With RPBE//rev-vdW-DF2, we obtain for SiF$_{3}$I_ad → SiF$_{2}$I_ad + F_ad on TiSi$_{2}$(021) (C49 phase, Si termination, axes b > c > a) (remark: the path may rise further; only an estimate, as no saddle converged) an energy of the transition state relative to the gas-phase reactant of 0.67 eV.

Calculations on the reaction SiI3N(C(CH3)(NCH(CH3)2))(CH(CH3)2)* → SiI2N(C(CH3)(NCH(CH3)2))(CH(CH3)2)* + I* on Si-terminated CoSi2(111) with RPBE//rev-vdW-DF2 yield an energy of the transition state relative to the gas-phase reactant of 1.63 eV.

With optB88-vdW//rev-vdW-DF2, we obtain for NH$_{3}$* → NH$_{2}$* + H* on Mo(110) already carrying 7.1 × 10¹⁴ CO/cm² (A = 1.12 nm²) (remark: the same calculation in rev-vdW-DF2 missed its lab check on clean surfaces' barriers; the layer rearranges into a higher form than its reference, and a lower one may exist; any barrier to entering the layer is left out) an energy of the transition state relative to the gas-phase reactant of -0.38 eV.

With RPBE//rev-vdW-DF2, we obtain for RuO$_{4}$* → RuO$_{3}$* + O* on Ru(0001) already carrying 5.9 × 10¹⁴ NH/cm² (A = 1.02 nm²) an energy of the transition state relative to the gas-phase reactant of -1.88 eV.

With rev-vdW-DF2, we obtain for the reaction AlCpI2* → AlI2* + (Cp)* on Al/Co-terminated CoAl(110) (remark: this method missed its lab check; the barrier may be far too high, as the path may not begin at the reactant's lowest pose; only an estimate, as no saddle converged) an energy of the transition state relative to the gas-phase reactant of -3.46 eV.

With optB88-vdW//rev-vdW-DF2, we obtain for the reaction Ni(iPr-amd)2* → Ni(CH3CH(CH2)NC(CH3)NCH(CH3)CH3)(iPr-amd)* + H* on Al/Ni-terminated NiAl(110) precovered with 8.5 H per nm² (1.64 nm² cell, iPr-amd: N,N'-diisopropylacetamidinate) (remark: the same calculation in rev-vdW-DF2 missed its lab check on clean surfaces' barriers; any barrier to entering the layer is left out) an energy of the transition state relative to the gas-phase reactant of -0.11 eV.

With optB88-vdW//rev-vdW-DF2, we obtain for the reaction Ir(C2H4)2(Cp)* → Ir(cyclo[CCHCHCHCH])(C2H4)2* + H* on Si-terminated IrSi(011) (axes b < a < c) (remark: the same calculation in rev-vdW-DF2 missed its lab check) an energy of the transition state relative to the gas-phase reactant of -0.53 eV.

Calculations on *AlH$_{2}$Cl → *AlH$_{2}$ + *Cl over Ir(111) with optB88-vdW//rev-vdW-DF2 (remark: the same calculation in rev-vdW-DF2 missed its lab check; the barrier may be far too high, as the path may not begin at the reactant's lowest pose) yield an energy of the transition state relative to the gas-phase reactant of -2.68 eV.

Calculations on the surface reaction SiH$_{4}$_ad → SiH$_{3}$_ad + H_ad on Si-terminated MoSi$_{2}$(112) (tetragonal phase) in the presence of 12.1 coadsorbed O per nm² (A = 1.24 nm²) with r2SCAN+rVV10//rev-vdW-DF2 (remark: the same calculation in rev-vdW-DF2 missed its lab check on clean surfaces' barriers; the layer has a lower arrangement that the search missed; the barrier may be too high, as the path starts above the reactants' lowest state; the surface itself rearranges; the layer rearranges into a higher form than its reference, and a lower one may exist; may include a further rebuilding of the surface) yield an energy of the transition state relative to the gas-phase reactant of 0.46 eV.

Calculations on BH$_{3}$(a) → BH$_{2}$(a) + H(a) on the Rh(111) surface with a preadsorbed chlorine density of 7.0 atoms/nm² (A = 1.01 nm²) with optB88-vdW//rev-vdW-DF2 (remark: the same calculation in rev-vdW-DF2 missed its lab check on clean surfaces' barriers; any barrier to entering the layer is left out) yield an energy of the transition state relative to the gas-phase reactant of -1.26 eV.

With r2SCAN+rVV10//rev-vdW-DF2, we obtain for the reaction Cu(hfac)2* → Cu(hfac)* + hfac* on Al-terminated θ-CuAl2(001) precovered with 1.1 hfac per nm² (1.83 nm² cell, hfac: hexafluoroacetylacetonate) (remark: the same calculation in rev-vdW-DF2 missed its lab check on clean surfaces' barriers; the layer rearranges into a higher form than its reference, and a lower one may exist; only an estimate, as no saddle converged) an energy of the transition state relative to the gas-phase reactant of -6.17 eV and an energy of the transition state less that on the clean surface, both relative to the gas of -0.21 eV.

Calculations on the surface reaction SiCl$_{2}$F$_{2}$* → SiCl$_{2}$F* + F* on the Si-terminated MnP-type RhSi(011) surface (axes b < a < c) with RPBE//rev-vdW-DF2 (remark: further bonds break past the saddle) yield an energy of the transition state relative to the gas-phase reactant of 1.23 eV.

With optB88-vdW//rev-vdW-DF2, we obtain for CH$_{3}$* + SiI$_{3}$* formation from SiI$_{3}$CH$_{3}$* on the (210) plane of TiSi with a terminating Si layer (unit cell edges b < c < a) (remark: the same calculation in rev-vdW-DF2 missed its lab check; only an estimate, as no saddle converged; further bonds break past the saddle) an energy of the transition state relative to the gas-phase reactant of -0.78 eV.

With rev-vdW-DF2, we obtain for the surface reaction SiH$_{2}$Cl$_{2}$(ads) → SiHCl$_{2}$(ads) + H(ads) on CoSi(100) (Co/Si termination, Co precoverage 20.5 nm⁻²) (A = 1.17 nm²) (remark: this method missed its lab check on clean surfaces' barriers; the saddle is mainly another motion than the bond's breaking; further bonds break past the saddle) an energy of the transition state relative to the gas-phase reactant of -0.59 eV.

With RPBE//rev-vdW-DF2, we obtain for the reaction Al(CH3CH(CH2)CH3)2(Me-amd)* → Al(CH3CH(CH2)CH3)2* + Me-amd* on Al/Rh-terminated RhAl(110) (Me-amd: N,N'-dimethylacetamidinate) (remark: the top lies below the separated reactants or products) an energy of the transition state relative to the gas-phase reactant of 0.62 eV.

Calculations on RuH$_{2}$(PF$_{3}$)$_{4}$* → RuH$_{2}$(PF$_{3}$)$_{3}$* + PF$_{3}$* on Al-terminated RuAl(100) with RPBE//rev-vdW-DF2 (remark: only an estimate, as no saddle converged) yield an energy of the transition state relative to the gas-phase reactant of 0.69 eV.

Calculations on the reaction AlH2(Cp)* → AlH(Cp)* + H* on Al-terminated γ-TiAl(110) with rev-vdW-DF2 (remark: this method missed its lab check; the saddle has no imaginary mode on a rigid slab; the path may not begin at the reactant's pose) yield an energy of the transition state relative to the gas-phase reactant of -2.03 eV.

With rev-vdW-DF2, we obtain for the reaction Si$_{3}$H$_{8}$(a) → SiH$_{3}$SiH$_{2}$SiH$_{2}$(a) + H(a) on δ-Ni$_{2}$Si(100), Ni termination, b < a < c axis convention (remark: this method missed its lab check; the barrier may be too low, as DFT didn't follow the whole path; it probably has a faster way to split) an energy of the transition state relative to the gas-phase reactant of -3.47 eV.

With rev-vdW-DF2, we obtain for the reaction Ni(acac)2* → Ni(CH3C(O)CHC(CH2)O)(acac)* + H* on Ni/Si-terminated NiSi(111) precovered with 2.6 H per nm² (1.54 nm² cell, acac: acetylacetonate) (remark: this method missed its lab check on clean surfaces' barriers) an energy of the transition state relative to the gas-phase reactant of -1.22 eV and an energy of the transition state less that on the clean surface, both relative to the gas of 0.78 eV.

With RPBE//rev-vdW-DF2, we obtain for the reaction SiCl4* → SiCl3* + Cl* on Si-terminated NiSi2(111) an energy of the transition state relative to the gas-phase reactant of 1.28 eV.

With RPBE//rev-vdW-DF2, we obtain for the reaction Ti(CH3)2Cp2* → Ti(CH2)(CH3)Cp2* + H* on Al-terminated Al3Ti(110) (remark: it probably has a faster way to split) an energy of the transition state relative to the gas-phase reactant of 1.67 eV.

Calculations on the reaction SiH$_{3}$I* → SiH$_{2}$I* + H* on Ru/Si-terminated CsCl-type RuSi(110) with optB88-vdW//rev-vdW-DF2 (remark: the same calculation in rev-vdW-DF2 missed its lab check; it probably has a faster way to split) yield an energy of the transition state relative to the gas-phase reactant of -1.29 eV.

With RPBE//rev-vdW-DF2, we obtain for C$_{2}$H$_{2}$(ads) → CHC(ads) + H(ads) on HfN(100) with mixed Hf/N termination an energy of the transition state relative to the gas-phase reactant of -0.33 eV.